Calculated properties

trigonal MoS$_2$Se$_2$W [P3m1, no. 156], Br$_{\mathrm{Se}}$ (next to 3 W), 1 out of 8; DFT-PBEsol (remark: doubtful: it includes the strain energy of another functional's geometry); substitutional energy: 1.36 eV